First-principles data

GGA-PBEsol run on TiFe2PbO6 (R3), neutral interstitial Pb (Pb_i), 40-atom simulation cell finished: calculated maximum gap around the Fermi energy = 0.218 eV, calculated energy gap between occupied and unoccupied states = 0.000 eV